Simulation summary

PBEsol on HSE06 geometries predicts that antisite gallium on the arsenic sublattice neighboring an arsenic vacancy defect (GaAs–VAs) in zincblende gallium arsenide (charge 0, spin 1/2, about C1 symmetry, nucleus: Ga with 4 Ga at 2.41 to 2.58 Å, part of the defect and with the most spin) (remark: the isotropic part lacks core polarization) has a Fermi contact term for ⁶⁹Ga of -3.33 MHz and a dipolar hyperfine coupling T(⁶⁹Ga) (A∥ = A_iso + 2T) of 57.8 MHz. r²SCAN on HSE06 geometries predicts that gallium-site lithium neighboring hydrogen in an interstitial position (Li_Ga–H_i) in wurtzite gallium nitride (charge +1, spin 1, about Cs symmetry, nucleus: Ga with 4 N at 1.91 to 1.96 Å, 3.84 Å from the atom with the most spin, mean of 2 alike) (remark: the isotropic part lacks core polarization; in a test radical the isotropic part was over 25% off the all-electron value) has a Fermi contact term for ⁶⁹Ga of -16.1 MHz and a dipolar hyperfine coupling T(⁶⁹Ga) (A∥ = A_iso + 2T) of 0.87 MHz. DD-PBE0 on HSE06 geometries predicts that oxygen-site fluorine neighboring gallium-site titanium (FO–TiGa) in monoclinic gallium oxide (charge +1, spin 1/2, on the O site with 3 Ga at a mean 1.91 Å and the Ga site with 6 O at a mean 2.00 Å, about C1 symmetry, nucleus: Ga with 6 O at 1.93 to 2.09 Å, 3.03 Å from the atom with the most spin) (remark: the isotropic part lacks core polarization) has a Fermi contact term for ⁶⁹Ga of 127 MHz and a dipolar hyperfine coupling T(⁶⁹Ga) (A∥ = A_iso + 2T) of 1.57 MHz. HSE06 gives gallium-site zinc neighboring gallium-site zinc (ZnGa–ZnGa) in zincblende gallium phosphide (F-43m, no. 216) (charge -1, spin 1/2, about C2v symmetry, nucleus: Ga with 4 P at 2.32 to 2.37 Å, 2.32 Å from the atom with the most spin, mean of 2 alike) (remark: probably depends on the cell's size; the isotropic part lacks core polarization) a Fermi contact term for ⁶⁹Ga of -38.7 MHz and a dipolar hyperfine coupling T(⁶⁹Ga) (A∥ = A_iso + 2T) of -0.85 MHz.